Computed values

Q: What does RPBE give for a neutral titanium vacancy defect (Vac_Ti) in TiMo3N4 (P-6m2) (32-atom host supercell)?
A: The mean density of states in a window of roughly ±0.4 eV centred on EF is 0.407 states/eV per atom.

Task: estimate the PBE result for a neutral P-on-As antisite in Ta2AsP (Imm2) (36-atom cell).
Answer: mean density of states in a window of roughly ±0.4 eV centred on EF 0.190 states/eV per atom

Task: estimate the SCAN result for a neutral aluminum vacancy defect (Vac_Al) (site 1 of 3) in Ag2Al5 (R-3m) (28-atom host supercell).
Answer: mean density of states in a window of roughly ±0.4 eV centred on EF 0.317 states/eV per atom

Q: What does PBEsol give for a neutral Si vacancy in CoNiSi4 (P4/mmm) (24-atom cell)?
A: The mean density of states in a window of roughly ±0.4 eV centred on EF is 0.312 states/eV per atom.

Task: estimate the rSCAN result for zirconium incorporated on the hafnium sublattice (Zr_Hf) in Hf2SiAs3 (P-4m2) (25% Zr-doped).
Answer: mean density of states in a window of roughly ±0.4 eV centred on EF 0.283 states/eV per atom

Q: What does PBEsol give for Hf2CSn MAX phase (P63/mmc)?
A: The mean density of states in a window of roughly ±0.4 eV centred on EF is 0.351 states/eV per atom.

Q: What does PBE give for nitrogen incorporated on the oxygen sublattice (N_O) (2-fold site) in CuAlSnO4 (Imma) (12.5% N-doped)?
A: The mean density of states in a window of roughly ±0.4 eV centred on EF is 0.216 states/eV per atom, the spin polarization near EF is -58.96 %, the net spin magnetic moment per cell is 1.083 Bohr magnetons and the maximum atom-resolved spin moment is 0.331 Bohr magnetons.

Q: What does r2SCAN give for zinc incorporated on the aluminum sublattice (Zn_Al) (next to 8 Al and 4 W) in NbWAl6 (P4/mmm) (2.08% Zn-doped)?
A: The mean density of states in a window of roughly ±0.4 eV centred on EF is 0.349 states/eV per atom.

Q: What does r2SCAN give for antimony incorporated on the silicon sublattice (Sb_Si) (next to 4 Ge, 5 Ni and 1 Pt) in Pt2Ni2GeSi3 (P4mm) (doped at 1 in 12, biaxially strained by -2% in the (001) plane)?
A: The mean density of states in a window of roughly ±0.4 eV centred on EF is 0.322 states/eV per atom.

Q: What does r2SCAN give for a neutral O interstitial in Ag3AsO4 (P-43n) (32-atom cell)?
A: The mean density of states in a window of roughly ±0.4 eV centred on EF is 0.379 states/eV per atom.

Q: What does optB88-vdW give for bromine incorporated on the tellurium sublattice (Br_Te) in SnPtS2Te2 (P2/m) (12.5% Br-doped)?
A: The mean density of states in a window of roughly ±0.4 eV centred on EF is 0.315 states/eV per atom.

Task: estimate the PBE result for sulfur incorporated on the arsenic sublattice (S_As) in SrCu4As2 (R-3m) (substituted fraction x = 1/8).
Answer: mean density of states in a window of roughly ±0.4 eV centred on EF 0.234 states/eV per atom

Task: estimate the PBE result for a neutral Al-on-Sb antisite (site 3 of 3) in Ga4AlAs2Sb3 (R3m) (30-atom cell).
Answer: mean density of states in a window of roughly ±0.4 eV centred on EF 0.186 states/eV per atom

Q: What does PBE give for PtNiCuAl3 (I4/mmm)?
A: The mean density of states in a window of roughly ±0.4 eV centred on EF is 0.272 states/eV per atom.

Task: estimate the r2SCAN result for Zr4WC5 (R-3m).
Answer: mean density of states in a window of roughly ±0.4 eV centred on EF 0.215 states/eV per atom

Q: What does WC give for a neutral phosphorus self-interstitial (P_i) in In2PSb (R3m) (28-atom host supercell)?
A: The mean density of states in a window of roughly ±0.4 eV centred on EF is 0.137 states/eV per atom.

Q: What does PBEsol give for a neutral ruthenium vacancy defect (Vac_Ru) in Y2Ru3Co (R-3m) (24-atom host supercell) (remark: doubtful)?
A: The mean density of states in a window of roughly ±0.4 eV centred on EF is 1.105 states/eV per atom, the net spin magnetic moment per cell is 3.019 Bohr magnetons and the maximum atom-resolved spin moment is 0.837 Bohr magnetons.

Task: estimate the r2SCAN result for a neutral aluminum-on-titanium antisite defect (Al_Ti) in TiV3Al2C2 (P3m1) (32-atom host supercell).
Answer: mean density of states in a window of roughly ±0.4 eV centred on EF 0.474 states/eV per atom

Q: What does SCAN give for a neutral Ta vacancy in TaVN (P4/nmm) (24-atom cell)?
A: The mean density of states in a window of roughly ±0.4 eV centred on EF is 0.502 states/eV per atom.

Task: estimate the PBE result for zirconium incorporated on the yttrium sublattice (Zr_Y) in YAuGe (Cmc21) (substituted fraction x = 1/8).
Answer: mean density of states in a window of roughly ±0.4 eV centred on EF 0.292 states/eV per atom

Q: What does PBEsol give for a neutral aluminum vacancy defect (Vac_Al) (site 4 of 4) in WPt6Al6 (Cm) (26-atom host supercell)?
A: The mean density of states in a window of roughly ±0.4 eV centred on EF is 0.413 states/eV per atom.

Task: estimate the PBE result for gold incorporated on the rhodium sublattice (Au_Rh) in RhCuAl4 (I422) (substituted fraction x = 1/4).
Answer: mean density of states in a window of roughly ±0.4 eV centred on EF 0.407 states/eV per atom

Task: estimate the LDA result for ScGe2GaTe5 (P3m1).
Answer: mean density of states in a window of roughly ±0.4 eV centred on EF 0.391 states/eV per atom

Task: estimate the PBEsol result for neutral hydrogen in an interstitial position (H_i) in VNbO4 (P-421m) (24-atom host supercell).
Answer: mean density of states in a window of roughly ±0.4 eV centred on EF 0.393 states/eV per atom, spin polarization near EF 59.16 %, net spin magnetic moment per cell 8.949 Bohr magnetons and maximum atom-resolved spin moment 1.792 Bohr magnetons